Calculations on the (010) surface of PtPd3Ni2Si3 (Amm2) (21.1 Å film) with r2SCAN yield a work function of 4.7 eV.
Calculations on a neutral Mo interstitial in alpha-MoCl3 (C2/m) (32-atom cell, Cl-rich) with PET-OMat-S (machine-learned potential) (remark: doubtful: it includes the strain energy of another functional's geometry) yield a defect formation energy of 6.8 eV.
Calculations on bismuth incorporated on the tin sublattice in MgZnSnO4 (magnesium zinc tin oxide) (Imma) (1 in every 4 substituted) with PBE (remark: doubtful: it includes the strain energy of another functional's geometry) yield a substitution energy of 2.7 eV.
Calculations on SiO2(110) (I-4) (d_slab = 18.8 Å) with PBE0@PBE yield a computed band gap of 6.4 eV. In experiments on bulk SiO2 (amorphous), the band gap is 8.8 eV (photoconductivity threshold taken as the gap).
Calculations on ordered Mg0.25Cd0.25Zn0.5O(010) (Amm2) (d_slab = 7.9 Å) with PBE+D3 (remark: doubtful: it includes the strain energy of another functional's geometry) yield a surface energy of 2.5 J/m².
Calculations on ordered Si0.5Ge0.5(11-20) (P3m1) (7.9-Å-thick slab passivated with hydrogen) with MS2 yield an electron affinity of 3.3 eV.
With LDA, we obtain for TlGaPAs(11-20) (P3m1) (d_slab = 6.1 Å) (remark: doubtful: it includes the strain energy of another functional's geometry) a surface energy of 0.6 J/m².
With r²SCAN+D3(BJ), we obtain for a 2D sheet of 3R-MoS2 (R3m) (2-layer slab) a cleavage energy of 0.5 J/m².
With PBEsol, we obtain for marcasite FeTe2(010) (Pnnm) (d_slab = 12.3 Å) (remark: doubtful) a mean distance to the nearest neighbour of 2.472 Å, a distance between the film's outermost nuclei of 11.17 Å and a shortest distance between two atoms of 2.391 Å.
Calculations on the (11-20) surface of CdMnTe2 (cadmium manganese telluride) (P-3m1) (d_slab = 8.3 Å) with revPBE yield a largest spin moment on one atom of 4.597 μB.
With PBEsol, we obtain for ordered Ga0.5Al0.5As0.25Sb0.75 (Cm) an energy of formation of -0.2 eV per atom.
Calculations on intermetallic Li3Mg2 (C2/m) with PBEsol+D3(BJ) yield a density of states within about 0.2 eV of the Fermi level of 0.441 states/eV per atom.